{"compound": "gas-phase reaction e + MoFCl → MoCl + F⁺ + 2e", "method": "ωB97M-V//ωB97X-D3(BJ)", "remark": "not checked against measurements", "thermodynamic threshold energy at 0 K [eV]": 22.53}
{"compound": "polar dissociation of an isolated MoCl3Br molecule to MoCl2Br⁺ and Cl⁻ by electron impact", "method": "B2GP-PLYP-D3(BJ)//ωB97X-D3(BJ)", "remark": "not checked against measurements", "thermodynamic threshold energy at 0 K [eV]": 8.73}
{"compound": "gas-phase ion-pair formation e⁻ + ZrCpCl3 → ZrCl3⁺ + Cp⁻ + e⁻", "method": "B2GP-PLYP-D3(BJ)//ωB97X-D3(BJ)", "remark": "not checked against measurements", "thermodynamic threshold energy at 0 K [eV]": 10.43}
{"compound": "gas-phase dissociative electron attachment e⁻ + AsEt → As⁻ + C2H5", "method": "CCSD(T)//ωB97X-D3(BJ)", "remark": "not checked against measurements", "thermodynamic threshold energy at 0 K [eV]": 1.43}
{"compound": "gas-phase dissociative ionization e⁻ + GaMe(NHMe) → GaMe + NHMe⁺ (rearranged) + 2 e⁻", "method": "B2GP-PLYP-D3(BJ)//ωB97X-D3(BJ)", "remark": "not checked against measurements", "thermodynamic threshold energy at 0 K [eV]": 7.82}
{"compound": "gas-phase dissociative ionization e⁻ + WO(NMe2) → WO⁺ + NMe2 + 2 e⁻", "method": "CCSD(T)//ωB97X-D3(BJ)", "remark": "not checked against measurements", "thermodynamic threshold energy at 0 K [eV]": 11.41}
{"compound": "gas-phase ion-pair formation e⁻ + Ge(CH2SiMe3)Cl3 → Ge(CH2SiMe3)Cl2⁺ + Cl⁻ + e⁻", "method": "PBE0-D3(BJ)//ωB97X-D3(BJ)", "remark": "not checked against measurements", "thermodynamic threshold energy at 0 K [eV]": 7.56}
{"compound": "the gas-phase dissociative ionization e⁻ + InHI2 → InHI⁺ + I + 2 e⁻", "method": "CCSD(T)//ωB97X-D3(BJ)", "remark": "not checked against measurements", "thermodynamic threshold energy at 0 K [eV]": 9.81}
{"compound": "ionizing electron–ReO3(OH) collision producing ReO3 + OH⁺ + 2e in the gas phase", "method": "ωB97M-V//ωB97X-D3(BJ)", "remark": "not checked against measurements", "thermodynamic threshold energy at 0 K [eV]": 17.48}
{"compound": "gas-phase dissociative ionization e⁻ + Si(NMe2)(OH) → Si(NMe2) + OH⁺ + 2 e⁻", "method": "r2SCAN-D4//ωB97X-D3(BJ)", "remark": "not checked against measurements", "thermodynamic threshold energy at 0 K [eV]": 17.96}
{"compound": "dissociative electron attachment to gas-phase GaBr2I yielding I⁻ and GaBr2", "method": "B2GP-PLYP-D3(BJ)//ωB97X-D3(BJ)", "remark": "not checked against measurements", "thermodynamic threshold energy at 0 K [eV]": -0.03}
{"compound": "e + C2HF5 → H + C2F5+ + 2e (dissociative ionization, gas phase)", "system": "parent molecule: pentafluoroethane", "method": "CCSD(T)//ωB97X-D3(BJ)", "thermodynamic threshold energy at 0 K [eV]": 13.67}